Simulation summary

Crystal  Symmetry  System  Functional  Remark  Result
InP (indium phosphide)  -  technetium incorporated on the indium sublattice, net spin 1 μB at charge +1 and 0 μB at charge 0  HISS + one-dimensional multiphonon theory with HSE06 coupling  other routes probably dominate; depends on where the coupling is taken; such values missed their lab check badly, and real capture can be far faster  direct multiphonon capture cross-section at 300 K (hole capture at charge 0) 1.8e-21 cm²
wurtzite GaN  P63mc  O on N's site next to S on N's site, net spin 1 μB at charge +1 and 0 μB at charge 0  HSE06 + one-dimensional multiphonon theory  one charge is never the lowest (negative U); the pair isn't bound at some charges; one vibration describes it poorly; other routes probably dominate; such values missed their lab check badly, and real capture can be far faster  direct multiphonon capture cross-section at 300 K (electron capture at charge +1) 3.2e-15 cm²; direct multiphonon capture cross-section at 150 K (electron capture at charge +1) 3.8e-17 cm²; direct multiphonon capture cross-section at 450 K (electron capture at charge +1) 1.5e-14 cm²; direct multiphonon capture coefficient at 300 K (electron capture at charge +1) 8.4e-08 cm³/s; activation energy of the capture cross-section near 300 K (electron capture at charge +1) 0.12 eV
monoclinic ZrO2  P21/c  Cl on O's site, on the O site with 3 Zr neighbours at a mean 2.09 Å, net spin 1 μB at charge 0 and 0 μB at charge -1  HSE06 + one-dimensional multiphonon theory  near or past the s-wave limit, so it only shows fast capture; such values missed their lab check badly, and real capture can be far faster  direct multiphonon capture cross-section at 300 K (electron capture at charge 0) 1.3e-14 cm²; direct multiphonon capture cross-section at 150 K (electron capture at charge 0) 1.5e-14 cm²; direct multiphonon capture cross-section at 450 K (electron capture at charge 0) 1.3e-14 cm²; direct multiphonon capture coefficient at 300 K (electron capture at charge 0) 8.5e-08 cm³/s; activation energy of the capture cross-section near 300 K (electron capture at charge 0) 0.00 eV
InGaZnO4  P2/m  Hf on In's site next to a vacancy of Ga, with its cations ordered, on the In site with 6 O neighbours at a mean 2.19 Å, net spin 1 μB at charge -1 and 0 μB at charge -2  DD-r²SCAN + one-dimensional multiphonon theory with HSE06 coupling  from an extrapolated curve; such values missed their lab check badly, and real capture can be far faster  direct multiphonon capture cross-section at 300 K (hole capture at charge -2) 2.7e-16 cm²
monoclinic HfO2  -  tungsten incorporated on the hafnium sublattice complexed with an oxygen vacancy, on the O site with 4 Hf neighbours at a mean 2.20 Å, net spin 2 μB at charge 0 and 3 μB at charge -1, in a metastable form at charge -1  HISS + one-dimensional multiphonon theory with HSE06 coupling  such values missed their lab check badly, and real capture can be far faster  direct multiphonon capture cross-section at 300 K (electron capture at charge 0) 1.4e-14 cm²
HfZrO4  Pc  C on O's site, on the O site with 2 Hf + 2 Zr neighbours at a mean 2.19 Å, net spin 0 μB at charge +4 and 1 μB at charge +3, in a metastable form at charge +4  r²SCAN + one-dimensional multiphonon theory with HSE06 coupling  it has rearranged away from the named sites; from an extrapolated curve; other routes probably dominate; such values missed their lab check badly, and real capture can be far faster  direct multiphonon capture cross-section at 300 K (electron capture at charge +4) 2.5e-18 cm²
4H-SiC  -  scandium incorporated on the silicon sublattice complexed with a carbon interstitial, on the quasi-cubic site of Si, net spin 0 μB at charge +1 and 1 μB at charge 0  r²SCAN + one-dimensional multiphonon theory with HSE06 coupling  such values missed their lab check badly, and real capture can be far faster  direct multiphonon capture cross-section at 300 K (hole capture at charge 0) 9.4e-17 cm²
MgO (magnesium oxide)  -  tin incorporated on the magnesium sublattice, net spin 1 μB at charge +1 and 0 μB at charge 0  r²SCAN + one-dimensional multiphonon theory with HSE06 coupling  one charge is never the lowest (negative U); such values missed their lab check badly, and real capture can be far faster  direct multiphonon capture cross-section at 300 K (electron capture at charge +1) 1e-13 cm²
alpha-Al2O3  -  lanthanum incorporated on the aluminum sublattice, net spin 2 μB at charge +2 and 1 μB at charge +1  HSE06 + one-dimensional multiphonon theory  the carrier moves to other atoms on the way, and a lower barrier may exist; the carrier changes its orbital on the way; such values missed their lab check badly, and real capture can be far faster  direct multiphonon capture cross-section at 300 K (hole capture at charge +1) 8.8e-20 cm²; direct multiphonon capture cross-section at 150 K (hole capture at charge +1) 5e-21 cm²; direct multiphonon capture cross-section at 450 K (hole capture at charge +1) 4.9e-19 cm²; direct multiphonon capture coefficient at 300 K (hole capture at charge +1) 7e-13 cm³/s; activation energy of the capture cross-section near 300 K (hole capture at charge +1) 0.11 eV
AlN (aluminum nitride)  -  magnesium incorporated on the aluminum sublattice complexed with a hydrogen interstitial, net spin 1 μB at charge -1 and 0 μB at charge -2  r²SCAN + one-dimensional multiphonon theory with HSE06 coupling  one charge is never the lowest (negative U); the pair isn't bound at some charges; from an extrapolated curve; other routes probably dominate; depends on where the coupling is taken; such values missed their lab check badly, and real capture can be far faster  direct multiphonon capture cross-section at 300 K (hole capture at charge -2) 2.1e-19 cm²
alpha-BeO  -  beryllium vacancy, net spin 2 μB at charge 0 and 1 μB at charge -1  HSE06 + one-dimensional multiphonon theory  the carrier changes its orbital on the way; from an extrapolated curve; such values missed their lab check badly, and real capture can be far faster  direct multiphonon capture cross-section at 300 K (hole capture at charge -1) 1.2e-14 cm²; direct multiphonon capture cross-section at 150 K (hole capture at charge -1) 2.3e-14 cm²; direct multiphonon capture cross-section at 450 K (hole capture at charge -1) 9.2e-15 cm²; direct multiphonon capture coefficient at 300 K (hole capture at charge -1) 1.1e-07 cm³/s; activation energy of the capture cross-section near 300 K (hole capture at charge -1) -0.02 eV
tetragonal TiSrO3  -  cadmium incorporated on the titanium sublattice, net spin 1 μB at charge -1 and 0 μB at charge -2  HSE06 + one-dimensional multiphonon theory  one charge is never the lowest (negative U); depends on the cell's size; may include a distortion of the host itself; from an extrapolated curve; other routes probably dominate; such values missed their lab check badly, and real capture can be far faster  direct multiphonon capture cross-section at 300 K (hole capture at charge -2) 1.7e-17 cm²; direct multiphonon capture cross-section at 150 K (hole capture at charge -2) 1.5e-18 cm²; direct multiphonon capture cross-section at 450 K (hole capture at charge -2) 4.7e-17 cm²; direct multiphonon capture coefficient at 300 K (hole capture at charge -2) 1.1e-10 cm³/s; activation energy of the capture cross-section near 300 K (hole capture at charge -2) 0.07 eV
rhombohedral LaAlO3  R-3c  vacancy of Al, net spin 1 μB at charge -2 and 0 μB at charge -3  HISS + one-dimensional multiphonon theory with HSE06 coupling  one charge is never the lowest (negative U); from an extrapolated curve; near or past the s-wave limit, so it only shows fast capture; such values missed their lab check badly, and real capture can be far faster  direct multiphonon capture cross-section at 300 K (hole capture at charge -3) 1.8e-13 cm²
alpha-quartz SiO2  P3221  silicon vacancy complexed with a hydrogen interstitial, net spin 1 μB at charge 0 and 0 μB at charge -1, in a metastable form at charge 0 and -1  r²SCAN + one-dimensional multiphonon theory with HSE06 coupling  from an extrapolated curve; other routes probably dominate; such values missed their lab check badly, and real capture can be far faster  direct multiphonon capture cross-section at 300 K (hole capture at charge -1) 4.7e-16 cm²
GaAs (gallium arsenide)  -  zinc incorporated on the gallium sublattice complexed with an arsenic vacancy, net spin 1 μB at charge +1 and 0 μB at charge 0, in a metastable form at charge 0  r²SCAN + one-dimensional multiphonon theory with HSE06 coupling  one charge is never the lowest (negative U); one vibration describes it poorly; one charge would lose its carrier to a band; other routes probably dominate; such values missed their lab check badly, and real capture can be far faster  direct multiphonon capture cross-section at 300 K (electron capture at charge +1) 6.7e-17 cm²
c-BN  -  iron incorporated on the boron sublattice, net spin 4 μB at charge +1 and 5 μB at charge 0, in a metastable form at charge +1  HSE06 + one-dimensional multiphonon theory  a lower electronic state was found; from an extrapolated curve; such values missed their lab check badly, and real capture can be far faster  direct multiphonon capture cross-section at 300 K (hole capture at charge 0) 1.4e-14 cm²; direct multiphonon capture cross-section at 150 K (hole capture at charge 0) 1.9e-14 cm²; direct multiphonon capture cross-section at 450 K (hole capture at charge 0) 1.1e-14 cm²; direct multiphonon capture coefficient at 300 K (hole capture at charge 0) 1.6e-07 cm³/s; activation energy of the capture cross-section near 300 K (hole capture at charge 0) -0.01 eV
ZnO (zinc oxide)  -  zinc vacancy complexed with a hydrogen interstitial, net spin 2 μB at charge +1 and 1 μB at charge 0  HISS + one-dimensional multiphonon theory with HSE06 coupling  from an extrapolated curve; other routes probably dominate; such values missed their lab check badly, and real capture can be far faster  direct multiphonon capture cross-section at 300 K (electron capture at charge +1) 1.7e-21 cm²
Si  -  aluminum substitutional complexed with a gallium substitutional, net spin 0 μB at charge 0 and 1 μB at charge -1  HISS + one-dimensional multiphonon theory with HSE06 coupling  from an extrapolated curve; such values missed their lab check badly, and real capture can be far faster  direct multiphonon capture cross-section at 300 K (electron capture at charge 0) 8.3e-17 cm²
zircon-type HfSiO4  -  nitrogen incorporated on the oxygen sublattice, net spin 1 μB at charge 0 and 0 μB at charge -1  r²SCAN + one-dimensional multiphonon theory with HSE06 coupling  from an extrapolated curve; other routes probably dominate; near or past the s-wave limit, so it only shows fast capture; such values missed their lab check badly, and real capture can be far faster  direct multiphonon capture cross-section at 300 K (hole capture at charge -1) 2e-14 cm²
CuAu-I ordered In0.5Ga0.5As  P-4m2  gold incorporated on the gallium sublattice, net spin 0 μB at charge 0 and 1 μB at charge -1  DD-r²SCAN + one-dimensional multiphonon theory with HSE06 coupling  the spin is unsure; other routes probably dominate; depends on where the coupling is taken; such values missed their lab check badly, and real capture can be far faster  direct multiphonon capture cross-section at 300 K (electron capture at charge 0) 1.4e-20 cm²
zinc-blende GaP  F-43m  Nb on Ga's site, net spin 1 μB at charge +1 and 2 μB at charge 0  DD-r²SCAN + one-dimensional multiphonon theory with HSE06 coupling  other routes probably dominate; such values missed their lab check badly, and real capture can be far faster  direct multiphonon capture cross-section at 300 K (hole capture at charge 0) 5.5e-21 cm²
GaSb (gallium antimonide)  -  oxygen incorporated on the antimony sublattice, net spin 1 μB at charge 0 and 0 μB at charge -1, in a metastable form at charge -1  DD-r²SCAN + one-dimensional multiphonon theory with HSE06 coupling  one charge is never the lowest (negative U); from an extrapolated curve; such values missed their lab check badly, and real capture can be far faster  direct multiphonon capture cross-section at 300 K (hole capture at charge -1) 7.5e-15 cm²
Cu2O  Pn-3m  Cl on O's site, net spin 1 μB at charge 0 and 0 μB at charge -1, in a metastable form at charge 0  DD-r²SCAN + one-dimensional multiphonon theory with HSE06 coupling  it has rearranged away from the named sites; one charge is never the lowest (negative U); from an extrapolated curve; other routes probably dominate; such values missed their lab check badly, and real capture can be far faster  direct multiphonon capture cross-section at 300 K (hole capture at charge -1) 3.9e-19 cm²
rutile SnO2  P42/mnm  Ru on Sn's site, net spin 3 μB at charge +1 and 2 μB at charge 0  HISS + one-dimensional multiphonon theory with HSE06 coupling  other routes probably dominate; depends on where the coupling is taken; such values missed their lab check badly, and real capture can be far faster  direct multiphonon capture cross-section at 300 K (hole capture at charge 0) 3.7e-20 cm²
hexagonal La2O3  -  cobalt incorporated on the lanthanum sublattice, net spin 4 μB at charge 0 and 3 μB at charge -1  HISS + one-dimensional multiphonon theory with HSE06 coupling  depends on where the coupling is taken; such values missed their lab check badly, and real capture can be far faster  direct multiphonon capture cross-section at 300 K (electron capture at charge 0) 4.8e-24 cm²
β-Si3N4  -  titanium incorporated on the silicon sublattice complexed with a nitrogen vacancy, on the N site with 3 Si neighbours at a mean 1.73 Å, net spin 0 μB at charge +1 and 1 μB at charge 0  HSE06 + one-dimensional multiphonon theory  depends on where the coupling is taken; such values missed their lab check badly, and real capture can be far faster  direct multiphonon capture cross-section at 300 K (hole capture at charge 0) 2e-18 cm²; direct multiphonon capture cross-section at 150 K (hole capture at charge 0) 1.6e-18 cm²; direct multiphonon capture cross-section at 450 K (hole capture at charge 0) 3.5e-18 cm²; direct multiphonon capture coefficient at 300 K (hole capture at charge 0) 2.3e-11 cm³/s; activation energy of the capture cross-section near 300 K (hole capture at charge 0) 0.02 eV
bixbyite In2O3  -  molybdenum incorporated on the indium sublattice complexed with an indium vacancy, on the In site with 6 O neighbours at a mean 2.18 Å and the In site with 6 O neighbours at a mean 2.19 Å, net spin 1 μB at charge +1 and 0 μB at charge 0  r²SCAN + one-dimensional multiphonon theory with HSE06 coupling  one charge is never the lowest (negative U); other routes probably dominate; such values missed their lab check badly, and real capture can be far faster  direct multiphonon capture cross-section at 300 K (electron capture at charge +1) 9.7e-15 cm²
ZnSe (zinc selenide)  -  selenium antisite on the zinc site, net spin 0 μB at charge +2 and 1 μB at charge +1  r²SCAN + one-dimensional multiphonon theory with HSE06 coupling  a lower electronic state was found; the carrier changes its orbital on the way; one charge would lose its carrier to a band; from an extrapolated curve; other routes probably dominate; such values missed their lab check badly, and real capture can be far faster  direct multiphonon capture cross-section at 300 K (electron capture at charge +2) 1.4e-17 cm²